| Compound | Case | Theory | Remark | Segregation energy from its most stable site in bulk Mo (negative if bound) [eV] |
|---|---|---|---|---|
| aluminum diffusion along the [-111]-tilt Σ13 (431) symmetric grain boundary in bcc Mo | - | r²SCAN | this method missed its lab check | -0.15 |
| N diffusion along the coincidence interface of Mo(110) with TiN(001) | matched at 12:10 surface cells, rotated by 26.2°, TiN strained by -1.9% and -4.1% | PBEsol | the same calculation in r2SCAN missed its lab check; an idealized interface | -2.28 |
| interphase-boundary diffusion of O along coincidence-matched Mo(110)/N-terminated WC-prototype TaN(0001) | matched at 15:14 surface cells, rotated by 0.4°, TaN strained by 1.4% and -0.7% | r²SCAN | this method missed its lab check; an idealized interface; metastable, as the host can rebuild around the defect | -2.38 |